Calculated properties

r²SCAN predicts that an O atom (bonded to 3 Ga; 3.80 Å from the defect) at an O vacancy (charge +2; the missing O was bonded to 2 Ga and 1 Zn; nearest metals Ga at 2.1 Å, Ga at 2.5 Å, Zn at 2.6 Å, Ga at 2.9 Å and Ga at 3.3 Å) in amorphous Ga-Zn oxide (Ga:Zn = 5:1) (remark: not checked against measurements; a learned potential made the glass; includes a lasting rearrangement of the glass; without the cell's charged background, about 0.2 eV higher per unit of positive charge; with the core hole its sign may differ) has a ΔE_B(O 1s, initial state) with respect to the pristine-film O average of 0.43 eV and an initial-state O 1s core-level shift (CLS) from the same atom's binding energy in the pristine structure of -0.16 eV.